First-principles data

Compound, Space group, Functional, Volume [Å³/atom]
Mg-La compound MgLa3, #221, DFT (r2SCAN), 33.8